Computed values

We ran r²SCAN+rVV10 on RuO4 adsorbed on amorphous SiO2 with 4.1 OH per nm² (1.45 nm² cell) (remark: one patch of a glass that a learned potential made; the slab has a lower form) and found that its shortest adsorbate–surface Ru–O distance (Ru of the adsorbate, O of the surface) is 3.24 angstrom and its net Bader charge of the adsorbed molecule is -0.02 e.

When the initial uptake of HfCl4 after the inhibitor 3-hexyne (100 Pa; a layer with a one-molecule gap in each cell wherever it stays) on bare Cu(111) versus hydroxylated monoclinic ZrO2(-111), with 4.5 bridging OH per nm² (precursor at 10 Pa) is calculated with transition-state theory on rev-vdW-DF2//r²SCAN+rVV10 (no better than guessing on published processes) (remark: this method missed its lab check on sticking probabilities; first steps on ideal surfaces, not a film's selectivity; the limits are for a further step that takes 1 s or no time; this approach missed its lab check on selectivity; uptake on ZrO2 is rough), the lower bound on log10(r_uptake on Cu(111) / r_uptake on ZrO2) at 150 °C is -8.8, the lower bound on log10(r_uptake on Cu(111) / r_uptake on ZrO2) at 350 °C is -11.1, the upper limit of log10 of the uptake rate on Cu(111) over that on ZrO2 at 150 °C is 0.0 and the upper limit of log10 of the uptake rate on Cu(111) over that on ZrO2 at 350 °C is -0.1.

When N on O's site in amorphous InGaZnO4 (cooled at 3 K/ps) (at an O site originally bonded to Ga at 1.85 Å, Zn at 1.97 Å, Zn at 2.14 Å, In at 2.21 Å) is calculated with DD-PBE0 (remark: a learned potential made the glass; not checked against measurements, and a related check on crystals missed; a single hole may be bound too weakly; one site in one model; includes a lasting rearrangement of the glass), the (+/0) CTL below the CBM is 1.58 eV and the (+/0) CTL above the VBM is 1.90 eV.

We ran DFT (PBEsol) on a single Ta adatom on bare wurtzite ZnO(10-10) (including any reaction with the surface) (remark: the same calculation in r2SCAN+rVV10 missed its lab check; it reacts with the surface, and a lower structure may well be missing) and found that its atomic binding energy to the surface, referenced to the atom in vacuum (positive if bound) is 8.54 eV.

When a free-standing (010) film of 6 cation layers cut from polar orthorhombic (Pca21) HfO2 (polar axis c, at +1.5% biaxial strain, bare) is calculated with r²SCAN+rVV10 (remark: not checked against measurements; it may have no barrier to the lower form; only metastable), the surface energy per unit area (mean of both faces, relative to the equally strained crystal) is 2.2 J/m², the total energy minus that of the strain-free bulk P21/c structure is 696.0 meV per cation, the energy relative to the most stable structure found for this film is 29 meV per cation and the magnitude of the vacuum-level offset between the two faces is 0.00 eV.

When an O atom (bonded to 4 In; 2.95 Å from the defect) at an O vacancy holding one H (charge -1; as H on metal; the missing O was bonded to 3 In; nearest metals In at 1.5 Å, In at 2.1 Å, In at 2.4 Å, Zn at 2.4 Å and In at 3.6 Å) in non-crystalline In-Zn oxide of metal composition In:Zn = 2:1 is calculated with r2SCAN meta-GGA (remark: such values missed their lab check; a learned potential made the glass; it may ionize in a larger cell; metals trap two of the electrons, and in HSE06 such forms are almost never as stable as charge +1; includes a lasting rearrangement of the glass), the ¹⁷O quadrupolar coupling constant C_Q is -2.07 MHz and the electric field gradient asymmetry parameter is 0.48.

When a Zn atom (with a share of the trapped electrons; neighbours O at 1.95, 2.08 and 2.08 Å; nearest metal Ga at 2.38 Å; 2.48 Å from the defect) at interstitial H (charge -1; as a hydroxyl; nearest metals Zn at 2.4 Å, Zn at 2.5 Å, Ga at 2.5 Å, Zn at 2.8 Å and In at 3.1 Å) in amorphous phase of In-Ga-Zn-O with 1:3:2 cation stoichiometry is calculated with HSE06 on r²SCAN geometries (remark: such values missed their lab check; a learned potential made the glass; metals trap two of the electrons, and in HSE06 such forms are almost never as stable as charge +1; includes a lasting rearrangement of the glass), the ⁶⁷Zn NMR quadrupolar coupling parameter C_Q is 35.9 MHz and the electric field gradient asymmetry parameter is 0.13.

We ran r²SCAN+SOC + Boltzmann transport with a constant mean free path on niobium tetratelluride (NbTe4) (P4/mcc, tetragonal) (r2SCAN-optimized geometry) (remark: the same calculation in r2SCAN missed its lab check; without dispersion, so weakly bound layers or chains may lie too far apart; so anisotropic that a polycrystal's value can lie far from the mean) and found that its ordinary low-field Hall coefficient R_H for B ∥ a at 295 K (negative for electrons) is -7.37 ×10⁻¹⁰ m³/C, its low-field ordinary R_H (295 K, H ∥ c) is -37.2 ×10⁻¹⁰ m³/C and its direction-averaged ordinary low-field Hall coefficient R_H at 295 K (negative for electrons) is -17.3 ×10⁻¹⁰ m³/C.

When RhHF5* → RhF5* + H* on Rh(111) is calculated with rev-vdW-DF2 (remark: this method puts whole depositions too far uphill), the reaction energy for separately adsorbed reactants and products is -0.88 eV.

We ran r²SCAN+rVV10//PBE0-D3(BJ) on the gas-phase reaction Nb((CH3)3CN)(N(CH3)2)3 → Nb((CH3)3CN)(N(CH3)2)2 + N(CH3)2 (remark: not checked against measurements) and found that its reaction enthalpy at 298 K is 328.5 kJ mol⁻¹.

When Ti(CH3C(CH3)O) adsorbed on Si-terminated C49-TiSi2(021) (axes a < c < b) is calculated with optB88-vdW//rev-vdW-DF2 (remark: the same calculation in rev-vdW-DF2 missed its lab check), the formation energy referenced to solid Ti and gas-phase CH4, H2O and H2 is 0.12 eV.

When gaseous GeBr2I2 (name: dibromodiiodogermane) is calculated with ωB97M-V//ωB97X-D3(BJ), the I-centred 5p character of the orbital holding the additional electron in the structurally relaxed anion is 49 %, the Ge-centred 4s character of the orbital holding the additional electron in the structurally relaxed anion is 28 %, the Br-centred 4p character of the orbital holding the additional electron in the structurally relaxed anion is 16 %, the Ge-centred 4p character of the orbital holding the additional electron in the structurally relaxed anion is 4 % and the √⟨r²⟩ of the excess-electron orbital at the anion's equilibrium structure is 2.8 angstrom.

When an In atom (neighbours O at 2.06, 2.10, 2.11, 2.17 and 2.22 Å; nearest metal In at 3.24 Å; 4.01 Å from the defect) at an O vacancy (charge +1; the missing O was bonded to 2 In and 1 Ga; nearest metals Ga at 1.7 Å, In at 2.0 Å, In at 2.1 Å, In at 3.1 Å and Ga at 3.2 Å) in amorphous In-Ga-Zn oxide (In:Ga:Zn = 4:2:3) is calculated with r2SCAN meta-GGA (remark: not checked against measurements; a learned potential made the glass; this method's Ga and In couplings were 30 to 70% too small in two measured radicals; the isotropic part lacks core polarization; this form is never the stable one in HSE06), the ¹¹⁵In hyperfine tensor average (A_xx + A_yy + A_zz)/3 is 184 MHz, the ¹¹⁵In hyperfine coupling tensor principal component (smallest in magnitude) is 179 MHz, the intermediate-magnitude principal value of the ¹¹⁵In hyperfine tensor is 179 MHz and the strongest principal hyperfine coupling to the indium-115 nucleus is 193 MHz.

When atomic zinc adsorbed on copper (111) is calculated with rev-vdW-DF2, the ΔZPE of adsorption is 0.02 eV, the net Bader charge of the adsorbate is 0.19 e, the work function change upon adsorption at one adsorbate per 0.9 nm² is -0.43 eV and the ω_max of the adsorbate (harmonic) is 142 1/cm.

We ran DFT-LDA on HfO2 (polar orthorhombic Pca2₁) doped with Yb on 12.5% of the cation sublattice and charge-balanced by vacancies on 3.12% of O sites (stress-free, single Hf28Yb4O62 special quasirandom structure, lowest-barrier path found without constraints for polarization reversal in 32 formula units) (remark: not checked against measurements) and found that its activation barrier for ferroelectric switching is 29.3 meV per formula unit.

We ran r2SCAN meta-GGA on oxygen trapped by the aluminum vacancy in ScAl (Pm-3m, cubic) (O coordination: 1 Al + 4 Sc) (remark: not checked against measurements) and found that its interstitial O–vacancy binding energy without zero-point correction (positive = attractive) is 0.63 eV and its E_bind(O_i–vacancy) incl. ZPE (attraction positive) is 0.62 eV.